Simulation summary

Na6OTe2 (space group P-3m1, no. 164) | r2SCAN+D4 | ε(0): 11
MgIn2SnO6 (space group R3), +1% uniaxial strain along [1-100] | r2SCAN meta-GGA | ε(0): 11
In2GaAl2N5 (space group R3m, no. 160), uniaxial strain ∥ [1-100]: -1% | r2SCAN meta-GGA (remark: doubtful) | ε(0): 10
NaGaSe2 (space group I-42d, no. 122) | r2SCAN+D3(BJ)-ATM | ε(0): 9